First-principles data

cubic TaW$_{2}$Nb (space group F-43m, #216), on the lattice of TaW2Mo
functional: PBE+SOC
calculated band gap: 0.0 eV

FeZnTe2 (space group P-4m2), +3.6% uniaxial strain along [110]
functional: rev-vdW-DF2
mean transverse strain: -1.181 %